Calculated properties

Pca2₁ ZrO2 with 6.25% Ce on the cation sites, biaxially strained (-1%) (111) film, one Zr30Ce2O64 special quasi-random supercell, monodomain state, direction 1 the long axis and direction 3 the polar axis, with P measured from fluorite | r2SCAN (remark: not checked against measurements) | piezoelectric coefficient e33: -1.69 C m⁻² | piezoelectric coefficient e31: -1.62 C m⁻² | piezoelectric coefficient e32: -1.90 C m⁻² | piezoelectric coefficient e15: -0.20 C m⁻² | piezoelectric coefficient e24: 0.76 C m⁻²